Os2Rh5Cu (space group I4/mmm), on the lattice of Fe2Rh5Cu | GGA-PBEsol | near-Fermi-level density of states (DOS, window half-width ≈ 0.4 eV): 1.221 states/eV per atom
CoNiAu₂Sn₈ (space group Pmmm) | r2SCAN meta-GGA | near-Fermi-level density of states (DOS, window half-width ≈ 0.4 eV): 0.442 states/eV per atom | energy relative to the I4/mmm ordering: -1.183 meV/atom